Computed values

regular Si-Si bond near the nitrided SiO2/Si(001) interface, 1.2 Å into the Si from interface 1, total charge 0, reaction: Si-Si + H2S → Si-SH + H-Si
functional: RPBE
remark: one path at one site in one model; not checked against measurements
IS energy referenced to the separated reactants, neutral site and gas-phase H2S: 0.49 eV
relative energy of the transition state (zero: separated neutral site and H2S gas molecule): 2.74 eV
relative energy of the final state (zero: separated neutral site and H2S gas molecule): 1.78 eV